First-principles data

Q: What does r2SCAN with HSE06 band edges give for Be_{Y} in rhombohedral YOF (space group R-3m) (remark: this method missed its lab check)?
A: The lowest thermodynamically stable charge state is -1 e.

Q: What does DD-RSH-CAM give for P on Mg's site in rutile MgF2 (space group P42/mnm)?
A: The lowest thermodynamically stable charge state is -5 e.

Task: estimate the HSE06 result for Mo_{C} in Si2CN4 (space group Aea2) (remark: the carriers may be the host's own; a charge may not be stable; a further charge may be stable).
Answer: lowest thermodynamically stable charge state -3 e

Task: estimate the r2SCAN with HSE06 band edges result for Ar_{i} in orthorhombic Ta2Bi2SrO9 (space group Cmc21) (remark: the carriers may be the host's own; a lower state may be missing; a further charge may be stable).
Answer: lowest thermodynamically stable charge state 0.00 e

Task: estimate the DD-RSH-CAM result for Rh_{Zn} in ordered Mg0.25Zn0.75Se (space group P-43m) (ordered phase of the alloy).
Answer: lowest thermodynamically stable charge state -1 e

Q: What does HSE06 give for Cl_{i} in ordered Mg0.75Cd0.25Te (space group P-43m) (ordered phase of the alloy) (remark: a lower state may be missing; a further charge may be stable; this method missed its lab check)?
A: The lowest thermodynamically stable charge state is -1 e.

Task: estimate the DD-RSH-CAM result for Ru_{i} in ordered In0.25Al0.75P (space group P-43m) (ordered phase of the alloy) (remark: a lower state may be missing; a charge may not be stable; a further charge may be stable; this method missed its lab check).
Answer: lowest thermodynamically stable charge state -2 e

Q: What does r2SCAN+rVV10 with HSE06 band edges give for Ru_{i} in 1T-HfS2 (remark: a lower state may be missing; a charge may not be stable)?
A: The lowest thermodynamically stable charge state is -2 e.

Task: estimate the DD-RSH-CAM result for B_{i} in ordered In0.25Al0.75As (space group P-43m) (ordered phase of the alloy) (remark: a lower state may be missing; a further charge may be stable; this method missed its lab check).
Answer: lowest thermodynamically stable charge state -1 e